Calculated properties

gas-phase reaction Ga(hfac)3 → Ga(hfac)2 + hfac, hfac: hexafluoroacetylacetonato by ωB97M-V//PBE0-D3(BJ) (remark: not checked against measurements) => BDE_298 398.6 kJ mol⁻¹, free energy change ΔG for the reaction at 298 K, 1 bar 332 kJ mol⁻¹, free energy change ΔG for the reaction at 500 K, 1 bar 283 kJ mol⁻¹, free energy change ΔG for the reaction at 700 K, 1 bar 235 kJ mol⁻¹
polar orthorhombic ZrO2 (space group Pca2₁), (001) film at -2% biaxial strain, uniform polarization reversal with oxygen crossing the cation planes, through Pbcm by r²SCAN (remark: not checked against measurements) => barrier height for polarization switching 132.4 meV per formula unit, half of the polarisation reversal 2P_s along the c-axis 65.3 μC/cm2